WC+SOC predicts that gold (I4/mmm) has a density of states within about 0.2 eV of the Fermi level of 0.299 states/eV per atom and a mean Fermi velocity of 13.11 10⁵ m/s.
DFT-LDA predicts that ordered In0.5Ga0.5P0.5As0.5 (R3m) (+1.2% isotropic strain within the (0001) plane) (remark: without LO-TO splitting) has a highest zone-center phonon of 319 cm⁻¹.
DFT (PBEsol) predicts that ordered Hf0.5Zr0.5O2 (Pc) (+1.6% isotropic strain within the (001) plane) has a computed smallest direct gap of 4.054 eV.
DFT-LDA gives gallium mononitride a bulk modulus of 199 GPa. Measurements on it find a bulk modulus of 207 GPa (wurtzite, single crystal, X-ray diffraction).